When CsKSb [R-3m] is calculated with r²SCAN, the bulk modulus is 14 GPa.

We ran r²SCAN on CaRe2Ge2 [I4/mmm] and found that its net magnetization is 0.00 Bohr magnetons per atom.

We ran r²SCAN on H-LaBO3 [P21/m] and found that its net magnetization is 0.00 Bohr magnetons per atom.

We ran r2SCAN, harmonic on Li13Cr3Mn2Si10HF10 [P4mm] and found that its minimum optical phonon frequency at q = 0 (r2SCAN, imaginary given as negative) is 33 cm^-1, its highest q = 0 phonon frequency from the analytic part of the r2SCAN dynamical matrix is 1123 cm^-1, its softest cell-doubling zone-boundary phonon in r2SCAN (imaginary frequencies given as negative) is 14 cm^-1, its phonon ω_min (r2SCAN, negative if imaginary, else 0) is 0 cm^-1, its maximum phonon wavenumber at the r2SCAN level is 1123 cm^-1 and its average phonon frequency ⟨ω⟩ calculated with r2SCAN is 327 cm^-1.

When NaSc2S3 [P-3m1] is calculated with r2SCAN+rVV10, the density is 3.05 g cm⁻³, the decomposition energy (negative if stable) is 2 meV atom⁻¹, the cohesive energy (E_coh) is 5.21 eV atom⁻¹ and the DOS at EF is 0.27 per eV per atom.

We ran r²SCAN on TlCuZrSe3 [Cmcm] and found that its ΔEf is -1.03 eV atom⁻¹.

We ran r²SCAN on the (01-12) face of ordered Sr0.5Ca0.5MnBiH [P3m1] (remark: may be polar) and found that its surface energy per unit area is 0.68 J m⁻².

We ran r2SCAN+U on SrPbCu4O4 [P21/c] and found that its atomic volume is 15.4 Å³/atom.